Computed values

* Pd12AuSn3 (P4/mmm): MACE-MPA-0 (machine-learned potential) energy of formation -0.40 eV per atom
* CrPb2 (P6222): DFT (PBEsol) net moment 1.35 μB per atom